ferroelectric orthorhombic HfO2, F_O-C_O pair, charge 0, spin 1/2, on the O site with 3 Hf at a mean 2.10 Å and the O site with 4 Hf at a mean 2.18 Å, about C1 symmetry, nucleus: O with 4 Hf at 2.14 to 2.25 Å, 2.53 Å from the atom with the most spin by HSE (remark: this charge is never the stable one; the electron may be partly the host's own; the sign means little, as η is near 1) -> quadrupole coupling eQVzz/h of ¹⁷O 1.04 MHz, field-gradient asymmetry η 0.98
cubic MgO (Fm-3m), B_Mg-Al_Mg pair, charge +1, spin 1/2, about Cs symmetry, nucleus: O with 6 Mg at 2.09 to 2.12 Å, 2.99 Å from the atom with the most spin by r2SCAN on HSE06 geometries -> quadrupole coupling eQVzz/h of ¹⁷O 0.46 MHz, net spin on the atom (in its Voronoi cell) 0.002 electrons
HfZrO4 (Pc), Sr on Hf's site next to a vacancy of O, polar orthorhombic phase, Hf and Zr in alternate (001) planes, charge -1, spin 1/2, on the O site with 2 Hf and 1 Zr at a mean 2.11 Å, about C1 symmetry, nucleus: O with 2 Hf at 2.09 to 2.33 Å and 2 Zr at 2.16 to 2.24 Å, 2.24 Å from the atom with the most spin by DD-PBE0 on HSE06 geometries (remark: the sign means little, as η is near 1) -> quadrupole coupling eQVzz/h of ¹⁷O -0.99 MHz
monoclinic ZrO2 (P21/c), Mg on Zr's site next to interstitial H, charge 0, spin 1/2, about C1 symmetry, nucleus: O with 1 Mg at 2.12 Å and 3 Zr at 2.15 to 2.26 Å, 2.61 Å from the atom with the most spin by HSE (remark: this charge is never the stable one; the sign means little, as η is near 1) -> quadrupole coupling eQVzz/h of ¹⁷O -0.75 MHz, field-gradient asymmetry η 0.97
wurtzite ZnO (P63mc), In_Zn-Ag_Zn pair, charge +1, spin 1/2, about C1 symmetry, nucleus: O with 3 Zn at 1.97 to 1.98 Å and 1 Ag at 2.19 Å, 2.19 Å from the atom with the most spin by r2SCAN on HSE06 geometries -> quadrupole coupling eQVzz/h of ¹⁷O -2.58 MHz, net spin on the atom (in its Voronoi cell) 0.168 electrons
rutile TiO2 (P42/mnm), point defect Y_Ti, charge 0, spin 1/2, about C1 symmetry, nucleus: O with 3 Ti at 1.94 to 2.00 Å, 2.76 Å from the atom with the most spin by HSE (remark: the sign means little, as η is near 1) -> quadrupole coupling eQVzz/h of ¹⁷O 1.76 MHz, field-gradient asymmetry η 0.98
bixbyite Y2O3, V_Y-Hf_Y pair, charge -1, spin 1/2, on the Y site with 6 O at a mean 2.28 Å and the Y site with 6 O at a mean 2.28 Å, about C1 symmetry, nucleus: O with 4 Y at 2.27 to 2.37 Å, 2.76 Å from the atom with the most spin by r2SCAN on HSE06 geometries (remark: this charge is never the stable one) -> quadrupole coupling eQVzz/h of ¹⁷O -0.81 MHz, net spin on the atom (in its Voronoi cell) 0.064 electrons
tetragonal SrTiO3 (I4/mcm), Ru on Ti's site, charge +2, spin 1, about C1 symmetry, nucleus: O with 1 Ru at 1.87 Å, 1 Ti at 2.12 Å and 3 Sr at 2.71 to 2.81 Å, 1.87 Å from the atom with the most spin by DD-PBE0 on HSE06 geometries (remark: some of the distortion may be the host's own; the sign means little, as η is near 1) -> quadrupole coupling eQVzz/h of ¹⁷O 2.97 MHz
low quartz (SiO2), S_O-B_Si pair, charge 0, spin 1/2, about C1 symmetry, nucleus: O with 2 Si at 1.61 Å, 3.19 Å from the atom with the most spin by r2SCAN on HSE06 geometries -> quadrupole coupling eQVzz/h of ¹⁷O -5.26 MHz, net spin on the atom (in its Voronoi cell) 0.017 electrons
hexagonal GeO2, Hf_Ge-Al_Ge pair, charge 0, spin 1/2, about C1 symmetry, nucleus: O with 1 Ge at 1.74 Å and 1 Al at 1.75 Å, 2.46 Å from the atom with the most spin by r2SCAN on HSE06 geometries (remark: HSE06, which gave the structure, may spread the hole too far; the sign means little, as η is near 1) -> quadrupole coupling eQVzz/h of ¹⁷O 4.68 MHz
tetragonal ZrSiO4 (I41/amd), point defect Y_Zr, charge 0, spin 1/2, about C1 symmetry, nucleus: O with 1 Si at 1.60 Å, 1 Zr at 2.16 Å and 1 Y at 2.37 Å, 2.46 Å from the atom with the most spin by r2SCAN on HSE06 geometries (remark: the defect's images may have set the spin's place) -> quadrupole coupling eQVzz/h of ¹⁷O 3.42 MHz, net spin on the atom (in its Voronoi cell) 0.084 electrons
α-Al2O3 (R-3c), N on O's site next to Si on Al's site, charge -1, spin 1/2, about C1 symmetry, nucleus: O with 1 Si at 1.76 Å and 3 Al at 1.88 to 2.07 Å, 1.76 Å from the atom with the most spin, mean of 2 alike by DD-PBE0 on HSE06 geometries (remark: this charge is never the stable one; the sign means little, as η is near 1) -> quadrupole coupling eQVzz/h of ¹⁷O 2.66 MHz